We ran r²SCAN+U on monoclinic Zn2NiMn3O8 [C2/m] and found that its net magnetization is 0.64 μB/atom.
We ran r2SCAN on TiIrAuZn [P4mm] and found that its CIELAB lightness L* is 78, its CIELAB a* (+ red, − green) is 2, its CIE b* is 2 and its C* (CIELAB color) is 3.
We ran r²SCAN+rVV10 on tetragonal Bi2Cu2ScO4S2 [I4/mmm] and found that its real part of the dielectric function at 633 nm is 7.3 and its ε2 at 633 nm is 0.67.
When tetragonal NdGa6 [P4/nbm] is calculated with r2SCAN, the real part of the dielectric function at 633 nm is 0.99 and the ε2 at 633 nm is 37.
We ran r2SCAN on trigonal KSr2Nb3O9 [P-3m1] and found that its wavelength of the reflectance dip is 550 nm and its reflectivity at the dip wavelength is 0.0 %.
We ran r2SCAN on Pb4ZrSb3O13 [R3m] and found that its imaginary part of the interband dielectric function at 3 eV is 0.20 and its imaginary part of the interband dielectric function at 5 eV is 4.1.
We ran r2SCAN on Cu2MnSn3S8 [R-3m] and found that its closest Cu–S contact distance is 2.28 Å, its closest Mn–S contact distance is 2.55 Å and its closest Sn–S contact distance is 2.57 Å.
When triclinic copper divanadate [P-1] is calculated with r2SCAN, the single-crystal elastic constant C24 is 4.6 GPa, the single-crystal elastic constant C25 is 6.3 GPa, the single-crystal elastic constant C26 is -0.5 GPa, the single-crystal elastic constant C34 is 8.5 GPa, the single-crystal elastic constant C35 is 34.7 GPa and the single-crystal elastic constant C36 is 3.5 GPa.
When trigonal CsCrVI6 [P312] is calculated with r²SCAN+U+rVV10 shifted to the HSE06 gap, the refractive index for 589 nm light polarised normal to the c axis is 1.90 and the RI at 589 nm (along c) is 2.08.
We ran r²SCAN+rVV10 on KBiCl4 [C2/c] and found that its ΔHf is -1.58 eV/atom.
We ran r²SCAN+U on orthorhombic KIn2CrF6 [Pnnm] and found that its hole effective mass along [100] is 2.2 mₑ, its hole effective mass along the c axis is 4.2 mₑ and its hole mass along the b-axis is 4.4 mₑ.
We ran r²SCAN+rVV10 on monoclinic C5H12ClNO [P21/c] and found that its electron occupation of the 2p subshell per carbon atom is 2.9, its occupied C 2p band centre relative to the VBM is -3.97 eV, its electron occupation of the 1s subshell per hydrogen atom is 0.6, its occupied H 1s band centre relative to the VBM is -4.84 eV, its electron occupation of the 2p subshell per oxygen atom is 4.8 and its occupied O 2p band centre relative to the VBM is -3.25 eV.